Cd2Hg4SOTe4 in C2 was studied in r²SCAN, where its calculated energy band gap equals 0.00 eV.
BaB₂HfO₆ in R3̄ was studied in rev-vdW-DF2, where its calculated smallest direct gap equals 4.839 eV.